Task: estimate the r2SCAN result for a self-localized hole in rhombohedral zinc indium gallium oxide Zn$_3$InGaO$_6$ (#160) (remark: no self-trapped carrier was found).
Answer: polaron self-trapping energy 0.00 eV

Task: estimate the r2SCAN+U result for a tetragonal scandium zirconium molybdenum oxide ScZrMoO$_6$(100) slab (#102) (top layer O, then 2 O, from the bulk band edges).
Answer: VBM depth below vacuum 6.71 eV

Task: estimate the r2SCAN with HSE06 band edges result for the nitrogen self-interstitial in wurtzite aluminium nitride (#186) (Δμ at the growth limit of lowest defect ΔH$_f$).
Answer: E$_{form}$ (E$_F$ at midgap) 5.91 eV

Q: What does HSE06 give for a (100)-oriented surface of orthorhombic potassium strontium hexanitrocuprate(II) (#69) (top layer half a plane of K$_2$O$_4$, then N, from the bulk band edges)?
A: The VBM depth below vacuum is 6.34 eV.

Task: estimate the r2SCAN result for a hexagonal Sm-Zn-Sn compound SmZnSn(0001) slab (#194) (top layer Sm, then Zn).
Answer: workfunction 3.05 eV

Q: What does r2SCAN+U+rVV10 give for the (001) surface of Rb3Mn2Cl7 (I4/mmm) (ending in Cl over Rb, from the bulk band edges)?
A: The EA is 1.06 eV.

Q: What does r2SCAN+rVV10 give for Ba2Hg (I4/mmm)?
A: The Ba–Hg nearest-neighbor distance is 3.53 Å.

Q: What does r2SCAN+rVV10 give for a cubic SiAs$_4$Se$_8$(100) slab (#216) (top layer As$_2$Se$_4$, then Si, from the bulk band edges)?
A: The VBM depth below vacuum is 5.31 eV.